DFT results

Compound & System & Theory & Remark & Result \\
\hline
a-In-Zn-O (cation ratio In:Zn = 1:1) & O atom (bonded to 3 In; 3.49 Å from the defect) at an O vacancy holding one H (charge +1; as H on metal; the missing O was bonded to 3 In and 1 Zn; nearest metals Zn at 1.8 Å, In at 2.2 Å, In at 2.3 Å, In at 2.8 Å and In at 2.9 Å) & HSE06 on r²SCAN geometries & such values missed their lab check; a learned potential made the glass & quadrupole coupling C_Q of ¹⁷O 5.99 MHz \\
a-Ga-Zn-O (cation ratio Ga:Zn = 1:2) & O atom (bonded to 4 Zn; 3.09 Å from the defect) at an O vacancy (charge 0; the missing O was bonded to 1 Ga and 2 Zn; nearest metals Zn at 1.3 Å, Ga at 1.6 Å, Zn at 1.7 Å, Zn at 3.4 Å and Ga at 3.5 Å) & HSE06 on r²SCAN geometries & such values missed their lab check; a learned potential made the glass & quadrupole coupling C_Q of ¹⁷O 1.89 MHz \\
a-In-Zn-O (cation ratio In:Zn = 1:5) & O atom (neighbours Zn at 1.88 Å (which has 3 O), Zn at 1.90 Å (4 O), Zn at 1.92 Å (4 O); 3.35 Å from the defect) at an O vacancy (charge 0; the missing O was bonded to 4 Zn; nearest metals Zn at 1.6 Å, Zn at 1.7 Å, Zn at 1.8 Å, Zn at 2.0 Å and Zn at 3.4 Å) & r2SCAN & such values missed their lab check; a learned potential made the glass & quadrupole coupling C_Q of ¹⁷O 4.17 MHz; field-gradient asymmetry η 0.22 \\
non-crystalline In–Ga–Zn oxide with [In]:[Ga]:[Zn] = 2:3:1 & O atom (bonded to 1 In and 2 Ga at 1.84 to 2.20 Å), pristine, quenched model 7 & r²SCAN with semicore states & such values missed their lab check; a learned potential made the glass & quadrupole coupling C_Q of ¹⁷O 4.59 MHz \\
non-crystalline In–Ga–Zn oxide with [In]:[Ga]:[Zn] = 3:2:1 & O atom (bonded to 3 In; 3.70 Å from the defect) at an O vacancy (charge 0; the missing O was bonded to 1 In, 2 Ga and 1 Zn; nearest metals Ga at 1.8 Å, In at 1.8 Å, Zn at 2.5 Å, Ga at 2.5 Å and Ga at 3.5 Å) & LAK on r²SCAN geometries & such values missed their lab check; a learned potential made the glass & quadrupole coupling C_Q of ¹⁷O -4.12 MHz \\
non-crystalline In–Ga–Zn oxide with [In]:[Ga]:[Zn] = 3:1:1 & O atom (of a hydroxyl; neighbours Zn at 1.91 Å (which has 5 O), In at 2.15 Å (6 O), In at 2.59 Å (6 O); H at 0.999 Å; 1.0 Å from the defect) at interstitial H (charge -1; as a hydroxyl; nearest metals Zn at 2.3 Å, In at 2.4 Å, In at 2.5 Å, In at 3.0 Å and In at 3.2 Å) & HSE06 on r²SCAN geometries & such values missed their lab check; a learned potential made the glass; it may ionize in a larger cell; metals trap two of the electrons, and in HSE06 such forms are almost never as stable as charge +1; the sign means little, as η is near 1 & quadrupole coupling C_Q of ¹⁷O 4.11 MHz; field-gradient asymmetry η 0.99 \\
amorphous In-Zn oxide (In:Zn = 2:1) & O atom (bonded to 3 In at 2.04 to 2.06 Å), defect-free, quenched sample 7 & LAK on r²SCAN geometries & such values missed their lab check; a learned potential made the glass & quadrupole coupling C_Q of ¹⁷O 4.46 MHz \\
a-In-Ga-O (cation ratio In:Ga = 3:1) & O atom (bonded to 4 In at 2.15 to 2.35 Å), pristine, quenched model 5 & r²SCAN with semicore states & such values missed their lab check; a learned potential made the glass & quadrupole coupling C_Q of ¹⁷O 1.94 MHz \\
a-In-Ga-O (cation ratio In:Ga = 1:1) & O atom (bonded to 3 In and 1 Ga; 3.02 Å from the defect) at an O vacancy holding one H (charge -1; as H on metal; the missing O was bonded to 1 In and 3 Ga; nearest metals In at 1.5 Å, Ga at 1.7 Å, Ga at 2.1 Å, Ga at 2.7 Å and Ga at 3.0 Å) & r2SCAN & such values missed their lab check; a learned potential made the glass; metals trap two of the electrons, and in HSE06 such forms are almost never as stable as charge +1; includes a lasting rearrangement of the glass & quadrupole coupling C_Q of ¹⁷O 4.47 MHz; field-gradient asymmetry η 0.07 \\
a-Ga-Zn-O (cation ratio Ga:Zn = 2:1) & O atom (bonded to 2 Ga and 1 Zn at 1.84 to 1.94 Å) (the 3rd highest in coupling of 3 such), pristine, quenched model 5 & LAK on r²SCAN geometries & such values missed their lab check; a learned potential made the glass & quadrupole coupling C_Q of ¹⁷O 3.64 MHz \\
non-crystalline In–Ga–Zn oxide with [In]:[Ga]:[Zn] = 5:1:3 & O atom (bonded to 3 In; to 3 In and 1 Zn without the defect; 1.77 Å from the defect) at an O vacancy (charge +2; the missing O was bonded to 3 In and 1 Zn; nearest metals Zn at 2.1 Å, In at 2.5 Å, In at 2.6 Å, In at 2.8 Å and Zn at 3.1 Å) & r2SCAN & such values missed their lab check; a learned potential made the glass; includes a lasting rearrangement of the glass & quadrupole coupling C_Q of ¹⁷O 4.86 MHz; field-gradient asymmetry η 0.04 \\
amorphous In-Ga oxide (In:Ga = 1:5) & O atom (bonded to 4 Ga; to 3 Ga without the defect; 2.89 Å from the defect) at an O vacancy holding one H (charge -1; as H on metal; the missing O was bonded to 1 In and 2 Ga; nearest metals Ga at 1.7 Å, In at 1.9 Å, Ga at 2.1 Å, Ga at 3.1 Å and Ga at 3.6 Å) & r2SCAN & such values missed their lab check; a learned potential made the glass; metals trap two of the electrons, and in HSE06 such forms are almost never as stable as charge +1 & quadrupole coupling C_Q of ¹⁷O -2.76 MHz; field-gradient asymmetry η 0.65 \\
amorphous In-Ga-Zn oxide (In:Ga:Zn = 2:1:3) & O atom (bonded to 1 In, 1 Ga and 2 Zn; 3.83 Å from the defect) at an O vacancy holding one H (charge +1; as H on metal; the missing O was bonded to 2 In and 2 Zn; nearest metals Zn at 1.8 Å, In at 2.0 Å, In at 2.5 Å, Zn at 2.7 Å and In at 3.5 Å) & HSE06 on r²SCAN geometries & such values missed their lab check; a learned potential made the glass & quadrupole coupling C_Q of ¹⁷O -3.08 MHz \\
a-Ga-Zn-O (cation ratio Ga:Zn = 1:1) & O atom (bonded to 2 Ga; 3.88 Å from the defect) at interstitial H (charge +1; as a hydroxyl; nearest metals Ga at 2.4 Å, Ga at 2.5 Å, Zn at 2.8 Å, Zn at 2.8 Å and Ga at 3.0 Å) & r2SCAN & such values missed their lab check; a learned potential made the glass & quadrupole coupling C_Q of ¹⁷O -5.55 MHz; field-gradient asymmetry η 0.44 \\
amorphous In-Ga-Zn oxide (In:Ga:Zn = 4:1:1) & O atom (neighbours Zn at 2.02 Å (which has 4 O), In at 2.08 Å (5 O), In at 2.09 Å (6 O); 2.38 Å from the defect) at interstitial H (charge -1; as H on metal; nearest metals In at 1.8 Å, Zn at 2.0 Å, In at 2.6 Å, Ga at 3.0 Å and Ga at 3.2 Å) & r2SCAN & such values missed their lab check; a learned potential made the glass; usually not the lowest form at this charge & quadrupole coupling C_Q of ¹⁷O 5.12 MHz; field-gradient asymmetry η 0.20 \\
non-crystalline In–Ga–Zn oxide with [In]:[Ga]:[Zn] = 2:1:2 & O atom (bonded to 1 In and 2 Ga; 2.26 Å from the defect) at interstitial H (charge -1; as a hydroxyl; nearest metals Ga at 2.3 Å, Ga at 2.5 Å, Ga at 2.6 Å, Zn at 2.6 Å and In at 2.6 Å) & r2SCAN & such values missed their lab check; a learned potential made the glass; metals trap two of the electrons, and in HSE06 such forms are almost never as stable as charge +1; includes a lasting rearrangement of the glass & quadrupole coupling C_Q of ¹⁷O 6.22 MHz; field-gradient asymmetry η 0.20 \\